Calculated properties

Formula  System  Method  Remark  Log10 of the uptake rate on oxidised TiN over that on SiO2 (250 °C)  Log10 of the uptake rate on oxidised TiN over that on SiO2 (400 °C)  Log10 of the uptake rate on oxidised TiN over that on SiO2 (550 °C)
TiN(111) with a monolayer of O occupying the next N sites and an H:O ratio of 1:3 in that layer, versus amorphous SiO2 with 4.1 OH per nm²  initial uptake of MoOF4 with no inhibitor, partial pressure of the precursor: 10 Pa  transition-state theory on optB88-vdW//r²SCAN+rVV10 (no better than guessing on published processes)  r2SCAN+rVV10 missed its lab check on sticking probabilities; first steps on ideal surfaces, not a film's selectivity; one patch of a glass that a learned potential made; the slab has a lower form; this approach missed its lab check on selectivity  0.1  0.8  1.4